CoCa₂ (I4/mmm)
functional: r²SCAN
EFG tensor eigenvalue Vzz for Ca: 0.43 ×10²¹ V/m²
asymmetry parameter of the electric field gradient at Ca: 0.00
magnitude of the Ca quadrupole coupling constant: 0.419 MHz
highest zero-field quadrupole resonance frequency of the Ca nuclei: 0.090 MHz
EFG tensor eigenvalue Vzz for Co: 5.22 ×10²¹ V/m²
asymmetry parameter of the electric field gradient at Co: 0.00

RhCu₃K₂F₁₂ (P1̄)
functional: r2SCAN+U
EFG tensor eigenvalue Vzz for K: 1.98 ×10²¹ V/m²
asymmetry parameter of the electric field gradient at K: 0.85
magnitude of the K quadrupole coupling constant: 2.88 MHz
highest zero-field quadrupole resonance frequency of the K nuclei: 1.60 MHz
EFG tensor eigenvalue Vzz for Rh: -24.1 ×10²¹ V/m²
asymmetry parameter of the electric field gradient at Rh: 0.40